## BaAl4O7 (Pmn2_1, No. 31), gallium on the aluminum site (site 2 of 2), doped with 6.25% gallium
DFT (r2SCAN) results
median optical excitation energy: 11.92 eV

## Hf6InN(11-20) slab (R-3, No. 148), 4.2 Å slab
optB88-vdW results
WF: 3.71 eV

## WMo2Ru3(11-20) slab (P-6m2, No. 187), 5.5 Å slab
DFT (PBEsol) results
electronic DOS in a window of about ±0.2 eV centered on the Fermi energy: 1.102 states/eV per atom

## NpAs2 (P4/nmm, No. 129), neutral neptunium self-interstitial, simulation box of 24 atoms
DFT (PBEsol) results
electronic DOS in a window of about ±0.4 eV centered on the Fermi energy: 1.852 states/eV per atom
degree of spin polarisation around EF: 61.63 %
maximum spin magnetic moment on a single atom: 2.949 μ_B

## ZrPtSi (P6_3mc, No. 186), nickel on the platinum site, 1 out of 12
DFT (r2SCAN) results
electronic DOS in a window of about ±0.4 eV centered on the Fermi energy: 0.241 states/eV per atom

## Zr3IrN (Cmcm), neutral Zr vacancy (14-fold site), 30-atom cell, from the pure elements
PET-OMAD-S (machine-learned potential) results
E_f: 3.74 eV

## BaPbHfZrO6 (Cm, No. 8)
hybrid DFT (HSE06) results
mass per unit volume: 8.131 g cm⁻³
mean nearest-neighbor separation: 2.158 Å
lattice parameter a: 10.18 Å
lattice constant b: 5.879 Å
lattice parameter c: 5.933 Å
β (conventional cell): 125.2 degrees

## FeRu4Co4Ni (P4/m)
TM results
remark: doubtful
net magnetic moment μ: 0.98 Bohr magnetons per atom

## In3Ga5Se4S4 (Pm)
HSE06+D3(BJ) results
calculated energy band gap: 1.77 eV

## C15 TiCo2, chromium on the titanium site, 1 out of 8
BEEF-vdW results
electronic DOS in a window of about ±0.4 eV centered on the Fermi energy: 1.428 states/eV per atom
degree of spin polarisation around EF: -28.92 %
net spin magnetization integrated over the cell: 13.9 μ_B
maximum spin magnetic moment on a single atom: 2.717 μ_B

## PdTe2 (P-3m1), Se substituting for Te, 1 in 36
hybrid DFT (HSE06) results
remark: doubtful: it includes the strain energy of another functional's geometry
ΔE_sub: 0.22 eV

## GaAl2As3(10-10) slab (P6_3mc, No. 186), 10.4 Å slab
hybrid DFT (HSE06) results
ionization potential (IP): 5.63 eV